| formula | system | theory | remark | activation energy relative to the separately adsorbed reactants [eV] |
|---|---|---|---|---|
| conversion of adsorbed CH2C(O)CHC(CH)O and adsorbed oxygen into adsorbed CH2C(O)CHC(C)O and adsorbed OH on Ru(0001) | - | r2SCAN+rVV10//rev-vdW-DF2 | the same calculation in rev-vdW-DF2 missed its lab check | 1.59 |
| Langmuir–Hinshelwood reaction H2(a) + Cl(a) → HCl(a) + H(a) on the Si-terminated (011) face of IrSi (Miller indices for b < a < c) | - | optB88-vdW//rev-vdW-DF2 | the same calculation in rev-vdW-DF2 missed its lab check | 1.02 |
| reaction Mo(N(CH3)2)4* + O* → Mo(CH3NCH2)(N(CH3)2)3* + OH* on Mo(111) | - | rev-vdW-DF2 | this method missed its lab check | 0.73 |
| the reaction Al(CH3CH(CH2)CH3)2* + RuCl2(CO)3* → Al(CH3CH(CH2)CH3)2Cl* + RuCl(CO)3* on Al-terminated RuAl(100) | - | RPBE//rev-vdW-DF2 | - | 0.78 |
| reaction Al(C2H5)3I* + TaI4* → Al(C2H5)2I* + Ta(C2H5)I4* on the Al-terminated Al3Ta(110) surface | - | optB88-vdW//rev-vdW-DF2 | the same calculation in rev-vdW-DF2 missed its lab check | 1.48 |
| H2* + I* → HI* + H* on the silicon-terminated (10-12) surface of TaSi2 | - | rev-vdW-DF2 | this method missed its lab check; the surface itself rearranges | 1.35 |
| reaction Ir(chd)* + O* → Ir(cyclo[CH2CHCHCHCHCH])* + OH* on Ir(111) | chd: 1,3-cyclohexadiene | r2SCAN+rVV10//rev-vdW-DF2 | the same calculation in rev-vdW-DF2 missed its lab check | 1.22 |
| conversion of adsorbed CH3N(CH)CHCN(CH2)CH3 and adsorbed oxygen into adsorbed CH3N(C)CHCN(CH2)CH3 and adsorbed OH on Co(0001) | - | optB88-vdW//rev-vdW-DF2 | the same calculation in rev-vdW-DF2 missed its lab check; close to its periodic image, so may depend on the cell's size | 1.31 |
| reaction 2 NH2* → NH3* + NH* on N/Ti-terminated TiN(100) | - | rev-vdW-DF2 | this method missed its lab check; the top lies below the separated reactants or products | 0.35 |
| reaction of Ti(CH3)2* with H* to form Ti(CH3)* and CH4* on Si-terminated C49-TiSi2(021) (cell with a < c < b) | - | r2SCAN+rVV10//rev-vdW-DF2 | the same calculation in rev-vdW-DF2 missed its lab check; a bond is so stretched that an adsorbate may be little more than its pieces; the barrier may be far too high, as the path may not begin at the reactant's lowest pose; the path may not begin at the reactant's pose | 1.25 |
| reaction Si2H6* + Cl* → SiH3SiH2* + HCl* on Si-terminated ZrSi2(021) (axes c < a < b) | - | RPBE//rev-vdW-DF2 | a pose with a barely broken bond is lower | 1.45 |
| AlI3* + RhCl3* → AlClI3* + RhCl2* step on the (110) surface of RhAl with mixed Al/Rh termination | - | r2SCAN+rVV10//rev-vdW-DF2 | the same calculation in rev-vdW-DF2 missed its lab check; close to its periodic image, so may depend on the cell's size; further bonds break past the saddle | 0.28 |
| conversion of adsorbed Rh(CH2CHCH2)2 and adsorbed oxygen into adsorbed Rh(CH2CHCH2) and adsorbed CH2CH(CH2)O on Rh(211) | - | optB88-vdW//rev-vdW-DF2 | the same calculation in rev-vdW-DF2 missed its lab check; the path may rise further; a much lower path may exist; only an estimate, as no saddle converged | 2.45 |
| Ta(CH3O)3N(a) + H(a) → Ta(CH3O)2N(a) + CH3OH(a) on an ε-TaN(10-11) slab terminated by N atoms | - | optB88-vdW//rev-vdW-DF2 | the same calculation in rev-vdW-DF2 missed its lab check; the saddle is only one stage's, and another may be higher; DFT didn't follow the whole path | 2.18 |
| reaction Cu(dmap)* + H* → Cu* + Hdmap* on Al-terminated θ-CuAl2(001) | Hdmap: 1-dimethylamino-2-propanol, dmap: 1-dimethylamino-2-propoxide | RPBE//rev-vdW-DF2 | the saddle is only one stage's, and another may be higher; DFT didn't follow the whole path | 1.64 |
| reaction NbBr5* + SiCl3* → NbBr4* + SiBrCl3* on the Si-terminated NbSi2(10-12) surface | - | RPBE//rev-vdW-DF2 | further bonds break past the saddle | 1.27 |
| conversion of adsorbed CH3N(C)CH2CN(CH2)CH3 and adsorbed oxygen into adsorbed CH3N(C)CH2CN(CH)CH3 and adsorbed OH on Ni(111) | - | rev-vdW-DF2 | this method missed its lab check | 1.28 |
| reaction H2* + Cl* → HCl* + H* on Ru/Si-terminated CsCl-type RuSi(110) | - | optB88-vdW//rev-vdW-DF2 | the same calculation in rev-vdW-DF2 missed its lab check | 0.74 |
| reaction Mo((CH3)3CNH)((CH3)3CN)(NH)* + H* → Mo((CH3)3CN)(NH)* + (CH3)3CNH2* on Mo/N-terminated β-Mo2N(001) | - | rev-vdW-DF2 | this method missed its lab check | 1.80 |
| reaction of adsorbed Al(N(CH3)2)2 with adsorbed NiCl2 to give adsorbed Al(N(CH3)2)2Cl and NiCl on the Al/Ni-terminated (110) surface of NiAl | - | RPBE//rev-vdW-DF2 | a lower minimum lies just before the saddle; the top lies below the separated reactants or products | -0.16 |
| SiN(CH3)2* + H* → HN(CH3)2* + Si* on the silicon-terminated (111) surface of CoSi2 | - | optB88-vdW//rev-vdW-DF2 | the same calculation in rev-vdW-DF2 missed its lab check | 1.05 |
| step SiCl(ad) + H(ad) → HCl(ad) + Si(ad) on the Ni termination of δ-Ni2Si(100) in the b < a < c cell setting | - | rev-vdW-DF2 | this method missed its lab check | 1.26 |
| reaction Ti(N(CH3)2)3(Cp)* + H* → Ti(N(CH3)2)3* + CpH* on Al-terminated γ-TiAl(110) | - | r2SCAN+rVV10//rev-vdW-DF2 | the same calculation in rev-vdW-DF2 missed its lab check; the energy of spin polarization is rev-vdW-DF2's; the program warned about an electronic state; only an estimate, as no saddle converged; the slab's lower magnetic state isn't used | 1.89 |
| reaction Cu(Cp)* + H* → Cu* + CpH* on Cu(111) | - | rev-vdW-DF2 | this method missed its lab check; only an estimate, as no saddle converged | 1.26 |